Computed values

LiNbO3-type ZnTiO3 (No. 161)
functional: MACE-MPA-0 (machine-learned potential)
formation energy: -2.5 eV per atom
measured: ZnTiO3 (R-3): formation enthalpy = -309.1 kcal/mol (298 K)

Nb-Cu compound Nb7Cu (No. 123)
functional: HSE06 hybrid DFT
formation energy: 0.1 eV per atom

Mg2GeS4 (No. 227)
functional: rSCAN
formation energy: -1.1 eV per atom

magnesium manganese nickel carbide (MgMnNi2C) (No. 123)
functional: r2SCAN meta-GGA
remark: not the ground state; doubtful
formation energy: -0.1 eV per atom

Ti-Zn-Ga compound Ti3Zn2Ga (No. 123)
functional: r2SCAN meta-GGA
formation energy: -0.3 eV per atom

Ga2AlP2As (No. 8)
functional: PET-OMAD-S (machine-learned potential)
formation energy: -0.4 eV per atom

cobalt palladium silicide (CoPdSi2) (No. 26)
functional: PET-OMat-S (machine-learned potential)
formation energy: -0.5 eV per atom

K2TlAsCl6 (No. 146)
functional: MACE-MPA-0 (machine-learned potential)
formation energy: -1.4 eV per atom